N2RbW [No. 227] / r2SCAN / ΔE_f -0.55 eV atom⁻¹
B6CrW2 [No. 191] / r2SCAN / ΔE_f -0.18 eV atom⁻¹
Cu4MgTm [No. 216] / r2SCAN / ΔE_f -0.25 eV atom⁻¹
Cl6F6S2 [No. 1] / r2SCAN+D4 / ΔE_f -1.05 eV atom⁻¹
AgF6U [No. 132] / HSE06 / ΔE_f -3.18 eV atom⁻¹
Fe4Pd [No. 166] / r2SCAN / ΔE_f -0.01 eV atom⁻¹
ZnAu2SnTe4 [I-4], no spin / r2SCAN+rVV10 / ΔE_f -0.16 eV atom⁻¹
InKMgSb2 [No. 119] / r2SCAN+rVV10 / ΔE_f -0.50 eV atom⁻¹
CsGaPdSe3 [No. 63] / r2SCAN / ΔE_f -0.82 eV atom⁻¹
4H-BaMnO3 [No. 194] / PBE / ΔE_f -2.28 eV atom⁻¹
NiPPa2Te [No. 194] / r2SCAN / ΔE_f -1.02 eV atom⁻¹
GaLi5Se4 [No. 111] / HSEsol / ΔE_f -1.23 eV atom⁻¹